Simulation summary

| compound | system | method | remark | harmonic frequency ω [cm-1] | ν̃_harm with H replaced by ²H [cm-1] |
|---|---|---|---|---|---|
| amorphous SiO2 surface with 4.1 OH groups per nm² | band of the Si-O stretch of OH bonded to Si (the lower in wavenumber of 2 such; one mode per cell) at the reacting site before the step O-SiHCl2* + H2O → O-SiHCl(OH)* + HCl (earlier: SiHCl3 binds at O-H and loses Cl as HCl), 1.5 nm² cell | r2SCAN+rVV10 | such values missed their lab check in r2SCAN+rVV10; one small patch, and a learned potential made the glass | 942 | 938 |